Simulation summary

Crystal; Space group; Functional; Minimum optical phonon frequency ω_min at the Γ point (imaginary modes negative) [1/cm]
HfTaCSi; R3m; PET-OMat-S (machine-learned potential); 112.2
Sc2In3AlN6; Amm2; PET-MAD-S 1.6 (machine-learned potential); -223.6
AlInN2; P3m1; DFT (PBE); 144.3
PbCaSn2O6; P4/mmm; SevenNet-l3i5 (machine-learned potential); -135.4